DFT results

Q: What does PBEsol give for monoclinic Sn₂Ti₅ (C2/m)?
A: The bulk modulus is 123 GPa.

Q: What does r²SCAN give for monoclinic RuCs₄O₅ (C2)?
A: The bulk modulus is 27 GPa.

Task: estimate the r²SCAN result for tetragonal lanthanum oxide bromide (LaOBr) (P4/nmm).
Answer: bulk modulus 42 GPa

Task: estimate the r²SCAN result for Lu2CoGe6 (Amm2).
Answer: bulk modulus 94 GPa

Q: What does r²SCAN give for columbite-type cadmium metavanadate?
A: The bulk modulus is 134 GPa.

Q: What does r2SCAN+rVV10 give for cubic Mn₄H₇ (P4̄3m)?
A: The bulk modulus is 132 GPa.

Q: What does r²SCAN give for orthorhombic IrYSi (Pnma)?
A: The bulk modulus is 152 GPa.

Task: estimate the r²SCAN result for monoclinic Pb₄Tl₂Ba (C2/m).
Answer: bulk modulus 34 GPa

Task: estimate the r²SCAN result for hexagonal Mg₅Pr (P6/mmm).
Answer: bulk modulus 38 GPa

Q: What does r2SCAN+U give for BaLa4Cu4FeO13 (P4/m)?
A: The bulk modulus is 145 GPa.

Task: estimate the r2SCAN+rVV10 result for trigonal Hg₅Te₄S (P3m1).
Answer: bulk modulus 44 GPa

Q: What does r²SCAN give for trigonal CoFe₄V (P3m1)?
A: The bulk modulus is 167 GPa.

Q: What does r2SCAN+U give for rhombohedral TaFeMnMgO₆ (R3)?
A: The bulk modulus is 179 GPa.

Q: What does r²SCAN give for BaSi2B2O8 (Pnma)?
A: The bulk modulus is 76 GPa.

Task: estimate the r²SCAN result for orthorhombic Ir₂Mg₃P₂ (Cmcm).
Answer: bulk modulus 121 GPa

Task: estimate the r²SCAN result for orthorhombic dipotassium trisulfide (K₂S₃) (Cmc2₁).
Answer: bulk modulus 19 GPa